First-principles data

- the gas-phase dissociative ionization e⁻ + MnCp(CO)2(NH3) → Mn(CO)2(NH3) + Cp⁺ + 2 e⁻: r²SCAN-D4//ωB97X-D3(BJ) (remark: not checked against measurements; the double hybrid and the other functionals disagree) thermochemical threshold energy at 0 K 12.33 eV
- diamond cubic Si (Fd-3m), N on Si's site next to S on Si's site, net spin 0 μB at charge +1 and 1 μB at charge 0: r²SCAN + one-dimensional multiphonon theory with HSE06 coupling (remark: depends on the cell's size; other routes probably dominate; such values missed their lab check badly, and real capture can be far faster) direct multiphonon capture cross-section at 300 K (electron capture at charge +1) 2.1e-14 cm²
- monoclinic HfO$_2$ (P2$_1$/c), nearest-neighbor Zr$_\text{Hf}$–C$_\text{O}$ pair, charge -1, spin 1/2, on the O site with 4 Hf at a mean 2.20 Å, about C1 symmetry, nucleus: Zr with 6 O at 2.06 to 2.30 Å and 1 C at 2.18 Å, part of the defect, 2.18 Å from the atom with the most spin: PBEsol on HSE06 geometries (remark: this charge is never the stable one; the isotropic part lacks core polarization) axial ⁹¹Zr hyperfine coupling b (A∥ = a + 2b) -8.19 MHz
- gas-phase ligand exchange GeH4 + Al(N(CH3)2)3 → GeH3N(CH3)2 + AlH(N(CH3)2)2: ωB97X-D3(BJ) Ge-N distance (new bond in the first product) 1.84 Å, Ge-N Mayer bond order (new bond in the first product) 1.00, Hirshfeld charge on the Ge in the first product 0.33 e, Al-H distance (new bond in the second product) 1.58 Å, Al-H Mayer bond order (new bond in the second product) 0.98, Hirshfeld charge on the Al in the second product 0.53 e
- Ag substituting for one Si atom at a depth of 4.5 Å in Mo/Si-terminated tetragonal MoSi$_2$(110): BEEF-vdW on rescaled rev-vdW-DF2 geometries (remark: the same calculation in rev-vdW-DF2 missed its lab check on pure metals; run without spin, though it may be magnetic) substitution energy (Ag taken from solid Ag, Si returned to solid Si) 3.30 eV
- interstitial fluorine just below the molybdenum (111) surface, the most weakly bound atom of an adsorbed layer of 5.8 F atoms/nm² (3 per cell), with the others left on the surface, most stable site up to 2.15 Å deep: rev-vdW-DF2 (remark: this method missed its lab check on pure metals; reference state: metastable, as a structure with another adatom moved lies lower) energy relative to F on the surface 5.32 eV
- gas-phase protolysis MoO2(acac)2 + HN(CH3)2 → MoO2(N(CH3)2)(acac) + Hacac, Hacac: acetylacetone (enol), acac: acetylacetonate: transition-state theory with Eckart tunneling on PW6B95-D3(BJ)//ωB97X-D3(BJ) (remark: the same calculation in ωB97M-V missed its lab check on rates) log10 of the rate constant in cm³ molecule⁻¹ s⁻¹ (100 °C, high-pressure limit) -17.8, log10 of the rate constant in cm³ molecule⁻¹ s⁻¹ (200 °C, high-pressure limit) -17.3, log10 of the rate constant in cm³ molecule⁻¹ s⁻¹ (300 °C, high-pressure limit) -16.9, log10 of the rate constant in cm³ molecule⁻¹ s⁻¹ (400 °C, high-pressure limit) -16.6
- Ga vacancy point defect near the junction of GaN(0001) and Al$_{0.5}$Ga$_{0.5}$N lattice-coherent with it in the plane, 4.1 Å into the Al0.5Ga0.5N from interface 1, the Ga face, (0001), of GaN against Al0.5Ga0.5N, at a site bonded to 4 N: HSE06 hybrid DFT (remark: one site in one model; the defect moves or rebonds away from this site; this method missed its lab check) isotropic N-14 hyperfine coupling of the atom with the most spin (charge state +4) 28.2 MHz
- zinc-blende InP (F-43m), vacancy of In next to interstitial H, charge -1, spin 1/2, about Cs symmetry, nucleus: In with 4 P at 2.55 to 2.57 Å, 2.56 Å from the atom with the most spin: r²SCAN on HSE06 geometries net spin on the atom (in its Voronoi cell) -0.001 electrons
- zinc-blende GaP (F-43m), S on P's site, charge +1, atom: Ga with 3 P at 2.34 Å and 1 S at 2.45 Å, 2.5 Å from the defect: r²SCAN ΔSCF (remark: such values missed their lab check, which had only other elements; one k-point can split like atoms by about 0.3 eV) core-level Ga 2p binding-energy shift (relative to the perfect crystal) 0.69 eV, initial-state part of the Ga 2p shift (relative to the perfect crystal) 0.62 eV, final-state (screening) part of the Ga 2p shift (relative to the perfect crystal) 0.07 eV
- amorphous Ga2O3, O atom (bonded to 3 Ga; 3.21 Å from the defect) at interstitial H (charge +1; as a hydroxyl; nearest metals Ga at 2.5 Å, Ga at 2.5 Å, Ga at 2.7 Å, Ga at 2.9 Å and Ga at 3.1 Å): r2SCAN meta-GGA (remark: such values missed their lab check; a learned potential made the glass) quadrupole coupling C_Q of ¹⁷O 6.29 MHz, field-gradient asymmetry η 0.30
- TiO$_2$ (anatase, 16 f.u.) with W on 1 of the Ti sites and N on 2 of the O sites, lowest arrangement found, stress-free, space group Pm, the ideal anatase cell's axes a ≤ b: DFT (PBEsol) (remark: the same calculation in r2SCAN+rVV10 missed its lab check) soft-mode frequency along a 233 cm-1, soft-mode frequency along b 208 cm-1, soft-mode frequency along c 299 cm-1, soft-mode share of the ionic permittivity along a 0.66, soft-mode share of the ionic permittivity along b 0.17, soft-mode share of the ionic permittivity along c 0.14
- breakdown of Ti(C$_6$H$_6$)$_2$(NH$_3$) already adsorbed on N/Ti-terminated TiN(100) into Ti(C$_6$H$_6$)(NH$_3$)* and C$_6$H$_6$*: harmonic transition-state theory on rev-vdW-DF2 (remark: this method missed its lab check on barriers; the path may rise further; only an estimate, as no saddle converged) log10 of the forward rate constant in s⁻¹ (200 °C) 2.5, log10 of the forward rate constant in s⁻¹ (300 °C) 4.3, log10 of the forward rate constant in s⁻¹ (400 °C) 5.5, log10 of the backward rate constant in s⁻¹ (300 °C, per site at unit coverages) -3.0
- SiO$_2$(101) (α-cristobalite, 4.9 single silanols/nm²), band of the rock of CH3 bonded to C (the 4th highest in wavenumber of 5 such; one mode per cell) at the reacting site after the step O-SiMe3* + [AlMe2(OiPr)]2 → O-Al2Me3(OiPr)2* + SiMe4 (earlier: SiMe3(NMe2) binds at O-H and loses NMe2 as HNMe2), 1.6 nm² cell: rev-vdW-DF2 (remark: such values missed their lab check in r2SCAN+rVV10; the product may have lower forms) harmonic wavenumber 496 cm-1
- NH$_2$NH(ads) on Ir(211) with an initial EtCp coverage of 1.6 per nm², 1.82 nm² cell: optB88-vdW//rev-vdW-DF2 (remark: the same calculation in rev-vdW-DF2 missed its lab check on clean surfaces) formation energy (against NH3(g) and H2(g)) 0.32 eV
- gas-phase oxidative addition Pt(acac)2 + CH3CH2I → Pt(C2H5)(acac)2I, acac: acetylacetonate: PW6B95-D3(BJ)//ωB97X-D3(BJ) (remark: the same calculation in ωB97M-V missed its lab check on activation energies; backside and radical paths weren't searched) activation enthalpy at 298 K (from separated reactants, singlet path) 166.2 kJ/mol
- N$_2$H$_4$* → NH$_2$NH* + H* on acac-precovered Ru(10-15) (1.8 acac/nm²), 1.69 nm² cell, acac: acetylacetonate: harmonic transition-state theory on RPBE//rev-vdW-DF2 (remark: any barrier to entering the layer is left out) log10 of the reaction probability per collision from the gas (300 °C, if the layer doesn't block it) -1.4
- O vacancy with added H near the Al$_2$O$_3$/As-terminated In$_{0.5}$Ga$_{0.5}$As(001) interface, 1.0 Å into the amorphous Al2O3 from interface 1, the upper As-terminated (001) face of In0.5Ga0.5As against Al2O3: HSE06 hybrid DFT (remark: one site in one model; shallow levels aren't counted) stable charge with the Fermi level at the VBM of In0.5Ga0.5As 1 e, stable charge with the Fermi level at the CBM of In0.5Ga0.5As -1 e
- Zn_2 cluster on the clean TiC(100) surface, lowest form found, unreacted with the surface: DFT (PBEsol) (remark: the same calculation in r2SCAN+rVV10 missed its lab check) binding energy per atom against isolated adatoms (positive if bound) 0.50 eV, energy to detach one atom as an isolated adatom 0.99 eV, energy per atom relative to the bulk metal 0.70 eV, binding energy per atom against free atoms (positive if bound) 0.88 eV
- rutile SnO$_2$, clean (110) surface, ordered monolayer of the sulfonic acid C10H5F17O3S (R-SO3H → RSO3* + H*, R = 1H,1H,2H,2H-perfluorodecyl, H* on a surface anion), 1.86 molecules per nm², 2 per cell: rev-vdW-DF2 (remark: this kind of calculation missed its lab check; sensitive to the slab's thickness; such changes were mostly too negative) change in work function on coating (the step in the vacuum level, with no band bending) -0.76 eV
- amorphous In-Ga-Zn-O (In:Ga:Zn = 1:4:1), Ga atom (with a share of the trapped electrons; neighbours O at 1.93, 1.97, 2.05 and 2.09 Å; nearest metal Ga at 2.54 Å; 1.73 Å from the defect) at an O vacancy (charge 0; the missing O was bonded to 2 Ga; nearest metals Ga at 1.7 Å, Ga at 1.7 Å, Zn at 2.7 Å, Ga at 2.9 Å and Zn at 3.1 Å): LAK ΔSCF on r²SCAN geometries (remark: not checked against measurements; a learned potential made the glass) core-level Ga 2p binding-energy shift (relative to its element's mean in the defect-free film) -0.40 eV
- gas-phase reaction of (η5-C5H5)In with HI to form InI and C5H6: ωB97X-D3(BJ) activation entropy at 298 K and 1 bar (from separated reactants, singlet path) -128.0 J/(mol K), zero-point contribution to the activation enthalpy (from separated reactants, singlet path) -2.3 kJ/mol
- Al(CH3)3Cl adsorbed on Al/Cu-terminated η2-CuAl(001) (axes b < c < a): r²SCAN+rVV10//rev-vdW-DF2 (remark: the same calculation in rev-vdW-DF2 missed its lab check) formation energy (against Al(s), CH4(g), HCl(g) and H2(g)) -0.83 eV
- Ni (111) surface, no adsorbates, etch step CHF3(g) → CHF2 (on 1 Ni) + F (on 3 Ni) (CHF3 breaking its C-F bond), 0.83 nm² cell: r²SCAN+rVV10 (remark: not checked against measurements) activation barrier (from the adsorbed state) 1.52 eV, transition-state energy (relative to the separated reactants) 1.27 eV, reverse barrier 1.85 eV, overall barrier (largest rise from any state to a later one) 1.52 eV
- wurtzite GaN, nearest-neighbor Be$_\text{Ga}$–As$_\text{N}$ pair, in its lowest form at each charge: DD-r²SCAN (remark: not checked against measurements) transition level above valence band (0/-1) 1.66 eV, pressure coefficient of the transition level's height above the valence band (0/-1) 7 meV/GPa, pressure coefficient of the transition level's depth below the conduction band (0/-1) 31 meV/GPa
- amorphous gallium zinc oxide with an atomic Ga:Zn ratio of 5:1, O atom (bonded to 3 Ga; 3.18 Å from the defect) at interstitial H (charge -1; as a hydroxyl; nearest metals Ga at 2.4 Å, Ga at 2.5 Å, Ga at 2.9 Å, Ga at 3.0 Å and Ga at 3.2 Å): r2SCAN meta-GGA (remark: not checked against measurements; a learned potential made the glass; metals trap two of the electrons; includes a lasting rearrangement of the glass; without the cell's charged background, about 0.2 eV higher per unit of positive charge; with the core hole its sign may differ) initial-state O 1s binding-energy shift (relative to its element's mean in the defect-free film) 0.05 eV, initial-state O 1s binding-energy shift (relative to the same atom without the defect) -0.10 eV
- amorphous indium zinc oxide with an atomic In:Zn ratio of 2:1, O atom (bonded to 2 In and 2 Zn; to 2 In and 1 Zn without the defect; 2.96 Å from the defect) at two interstitial H from a split H2 (charge 0; as one H on metal and a hydroxyl; the metals nearest to either H are Zn at 1.6 Å, Zn at 1.7 Å, In at 2.6 Å, Zn at 2.6 Å and In at 2.6 Å): HSE06 on r²SCAN geometries (remark: such values missed their lab check; a learned potential made the glass) quadrupole coupling C_Q of ¹⁷O 3.81 MHz
- the gas-phase dissociative ionization e⁻ + Pt(OH)(dmap) → Pt(dmap) + OH⁺ + 2 e⁻, dmap: 1-dimethylamino-2-propoxo: PBE0-D3(BJ)//ωB97X-D3(BJ) (remark: not checked against measurements) thermochemical threshold energy at 0 K 16.93 eV
- HBr-mediated Cd–S bond scission in the CdS model cluster Cd(OH)(H$_2$O)$_2$-SH in water, 3 further explicit waters, etchant at 1 mol/L, its parts already together, a path on which the metal first binds the new group: ωB97M-V/C-PCM//B3LYP-D4 (remark: this method missed its lab check; the metal has fewer neighbors than in many solids, so may react far more easily than its film; the metal may hold too few waters; ωB97M-V's barriers on metals are below measured ones) Gibbs energy barrier at 25 °C (largest rise from the reactants or any minimum reached first) 49.2 kJ/mol, log10 of the Eyring rate per bond in s⁻¹ (25 °C, 1 mol/L of preassociated etchant) 4.2
- m-ZrO$_2$, nearest-neighbor V$_\text{O}$–Sr$_\text{Zr}$ pair, charge -1, spin 1/2, on the O site with 3 Zr at a mean 2.09 Å, about C1 symmetry, nucleus: Zr with 6 O at 2.00 to 2.28 Å, 3.59 Å from the atom with the most spin: DD-PBE0 on HSE06 geometries (remark: not checked against measurements; the sign means little, as η is near 1) quadrupole coupling eQVzz/h of ⁹¹Zr -48.3 MHz
- Nb1 Si2 (P6$_2$22), Si vacancy hopping, self-diffusion: r2SCAN meta-GGA relaxation volume (in the lowest state) -1.1 Å³, relaxation volume (at the transition state) -0.2 Å³
- amorphous Ru72W18C10, melt-quenched, atoms at rest: r²SCAN + Kubo-Greenwood on PBEsol geometries (remark: this method missed its lab check on glasses; one sample is partly crystalline; a learned potential made the glass) residual resistivity 111 μΩ cm